Calculated properties

Within SCAN, the (100) surface plane of AlB2PAs2 (Imm2) (7.0 Å thick film) (remark: doubtful: it includes the strain energy of another functional's geometry) is found to have a surface energy of 1.12 J/m².